Simulation summary

Q: What does r2SCAN give for N at an interstitial site of the (112)[1-10] STGB in θ-CuAl2 (1.21 solute atoms/nm²) (remark: not checked against measurements; may include another fault beside the boundary; a lower structure may exist)?
A: The segregation energy from the same sort of site in bulk CuAl2 (negative if bound) at the most stable site is -0.07 eV.